Calculations on an I atom (bonded to Si, and to Ti of the surface; one of 2 alike) of intact adsorbed SiH2I2 on TiO2(101) (anatase, clean surface) (coverage = 0.86/nm2) with r2SCAN+rVV10 (remark: at best metastable, as a reacted form is lower) yield an I–Si bond length of 2.45 Å, an I–Ti(surf) bond length of 3.28 Å and a height above the topmost non-hydrogen atom of the adsorbate-free surface of 2.2 Å.